Calculated properties

When MoIr$_2$(001) (I4$_1$/amd, #141) (5.8 Å slab) is calculated with GGA-PBEsol, the work function is 5.03 eV. When La$_3$GaO(110) (P4/mmm, #123) (10.7 Å slab) is calculated with HSE (remark: doubtful: it includes the strain energy of another functional's geometry), the surface formation energy is 0.63 J m⁻².